Simulation summary

Compound & Symmetry & Case & Theory & Result \\
\hline
ZnBeO$_2$ & I$\bar{4}$2d & (110) facet, 4.6 Å thick layer & DFT-PBE & VBM depth below vacuum 6.22 eV \\
NiRb$_2$F$_6$ & Fm$\bar{3}$m & substitutional O on the F site, x_O = 16.7% & PBEsol+U & cell spin magnetic moment 1 Bohr magnetons; largest local magnetic moment (spin contribution) 0.754 Bohr magnetons \\